| crystal | symmetry | case | functional | remark | result |
|---|---|---|---|---|---|
| clean (111) facet of Cu | - | reaction Hf(OiPr)4 → Hf(OiPr)3* + OiPr* (Hf(OiPr)4 = tetraisopropoxohafnium) at a full inhibitor layer of aniline (bound by aniline → C6H6N* + ½ H2; 5.4 per nm²), less one molecule per cell,, 1.48 nm² cell, gas at 10 Pa | transition-state theory on rev-vdW-DF2//r²SCAN+rVV10 | not checked against measurements; from a constrained structure, not a true saddle; the final products' energy is unknown; with estimated vibrations | log10 of the net rate per site in s⁻¹, ignoring competing reactions (150 °C) -37.4; log10 of the net rate per site in s⁻¹, ignoring competing reactions (250 °C) -31.1; log10 of the net rate per site in s⁻¹, ignoring competing reactions (350 °C) -26.7 |
| clean (10-10) facet of Ru | - | aniline adsorbed, 0.92 nm² cell, gas at 10 Pa | transition-state theory on rev-vdW-DF2//r²SCAN+rVV10 | this method missed its lab check on desorption; its electronic state is in doubt; r2SCAN+rVV10's magnetism here may be an artefact | log10 of the equilibrium fractional coverage by the intact molecule, ignoring reactions (250 °C) 0.0 |
| Cl-covered Si₀.₇₅Ge₀.₂₅(001)-2×1, coherently strained to Si (−1.0% in-plane strain) | - | reaction H(g) + Cl* → HCl(g) (abstraction by a radical) at a surface Si atom, 2.36 nm² cell | r²SCAN+rVV10 | one random arrangement of the alloy | zero-point correction to the activation barrier (from the adsorbed state) -0.01 eV; zero-point correction to the transition-state energy (relative to the separated reactants) 0.02 eV; zero-point correction to the adsorption energy before reaction 0.03 eV; zero-point correction to the reaction energy (from the separated reactants to the separated products) 0.14 eV |
| diamond cubic silicon | Fd-3m | migration of the Ti interstitial, path: the lowest for long-range travel, charge +1 | DFT (r2SCAN) | this method missed its lab check | lowest principal value of the saddle's elastic dipole less the ground state's orientation average (positive if it expands the crystal) 0.7 eV; middle principal value of the saddle's elastic dipole less the ground state's orientation average (positive if it expands the crystal) 6.0 eV; highest principal value of the saddle's elastic dipole less the ground state's orientation average (positive if it expands the crystal) 9.3 eV |